Computed values

Rh in Fm-3m, +2% uniaxial strain along [110]
functional: LDA (VWN)
N(E) within ~0.2 eV of EF: 1.355 states/eV per atom
Fermi-surface average of vF: 5.935 10⁵ m/s

Ba2Au6Tl5In in Pm
functional: DFT-PBEsol
N(E) within ~0.4 eV of EF: 0.394 states/eV per atom

tetragonal intermetallic AuAgSn4 in I-4m2, #119
functional: SevenNet-l3i5 (machine-learned potential)
ΔEf: 0.01 eV atom⁻¹

delafossite silver indium oxide in R-3m, #166
functional: optPBE-vdW
bulk modulus B: 108 GPa